Calculated properties

BaPtGaSn$_{2}$ (space group I4mm, No. 107) / MACE-MPA-0 (machine-learned potential) / volume: 25.9 Å³ per atom
SrAsH (space group R3m, No. 160) / PBEsol / volume: 21.4 Å³ per atom
LaAlSe$_{2}$ (space group Pm, No. 6) / RPA@r2SCAN / formation energy: -1.56 eV per atom
Cu$_{3}$In (space group I4/mmm, No. 139) / PBEsol+SOC / computed band gap: 0.00 eV
BaSrO$_{4}$ (space group C2/m, No. 12), (1,1) superlattice / PBEsol / hole mass (harmonic mean over directions): 3.003 m_e
RbCN (space group R3m, No. 160) / mTASK / computed band gap: 7.44 eV
Ag$_{2}$CuNiIn$_{4}$ (space group P$\bar{6}$m2, No. 187), (2,2) superlattice / HSE06 / volume: 19.0 Å³ per atom
CrFeSiGe (space group P4/nmm, No. 129), (1,1) superlattice / PBEsol / magnetic moment: 0.37 μB per atom
LuOBr, free-standing 2D crystal, two monolayers in the same orientation, bromine above lutetium / SevenNet-l3i5+D3(BJ) (machine-learned potential) / binding energy of the two layers: 0.261 J/m²
Ge$_{2}$Po$_{2}$TeS (space group Pm, No. 6), (1,1) superlattice / r2SCAN+rVV10 / density of states within about 0.4 eV of the Fermi level: 0.252 states/eV per atom
LaZrMn$_{4}$ (space group F$\bar{4}$3m, No. 216), (1,1) superlattice / PBEsol / formation energy: 0.13 eV per atom
SrY$_{2}$Se$_{2}$S$_{2}$ (space group P2/m, No. 10), (3,3) superlattice / MS2 / hole mass (harmonic mean over directions): 0.784 m_e
Po$_{3}$As$_{2}$ (space group R$\bar{3}$m, No. 166) / HSE06+D3(BJ) / computed band gap: 0.00 eV
CuGeAsTe (space group R3m, No. 160) / r2SCAN / volume: 24.5 Å³ per atom
Mg$_{4}$ZnHgAs$_{4}$ (space group P3m1, No. 156), (1,1) superlattice / HSE06 / onset of strong absorption (10 per μm): 2.030 eV / reflectance at 589 nm: 38.90 % / refractive index at 589 nm: 4.226 / extinction coefficient at 589 nm: 0.598 / refractive index at 193 nm: 1.324 / extinction coefficient at 193 nm: 2.617
U$_{2}$AsPS$_{2}$ (space group P4/nmm, No. 129), (1,1) superlattice / PBEsol+SOC (remark: doubtful) / magnetic moment: 0.48 μB per atom
CoCuAuNi$_{2}$ (space group Pmn2$_{1}$, No. 31), (2,2) superlattice / EAM (force field) / volume: 12.4 Å³ per atom
CeSnO4 (space group P4/nmm), 2 + 2 superlattice / r2SCAN / electron effective mass: 0.34 electron masses
LaNiCuSi$_{2}$ (space group P4/nmm, No. 129) / OFR2 / computed band gap: 0.00 eV
Nb$_{2}$Ru$_{4}$TiAl (space group P4/mmm, No. 123), (1,1) superlattice / r2SCAN (remark: doubtful: the average over energy may be far from the value at the Fermi level itself, and can even change the other way) / density of states within about 0.4 eV of the Fermi level: 0.646 states/eV per atom
HfZrTi$_{2}$Te$_{8}$ (space group P2/m, No. 10), (1,1) superlattice / r2SCAN+D3(BJ) / formation energy: -0.92 eV per atom
Ag$_{3}$Au$_{3}$Sn$_{2}$ (space group Pmm2, No. 25), (1,1) superlattice / PET-MAD-S 1.6 (machine-learned potential) / shear modulus (Hill average): 16.09 GPa / Young's modulus (Hill average): 45.42 GPa / Poisson's ratio (Hill average): 0.412 / longitudinal speed of sound in a polycrystal: 2.939 km/s / transverse speed of sound in a polycrystal: 1.138 km/s / elastic Debye temperature: 143.3 K
Fe3CoPt2 (space group P2/m) / vdW-DF2 / magnetic moment: 1.72 μB per atom
BSe, free-standing 2D crystal, two monolayers in the same orientation, selenium above boron / r2SCAN+D3(BJ) / ionization energy: 5.58 eV